Calculated properties

MoTiHfSi$_6$ in P2, neutral Hf$_{Mo}$ center, 36-atom cell, chemical potentials of the pure elements / r²SCAN / formation energy: 0.09 eV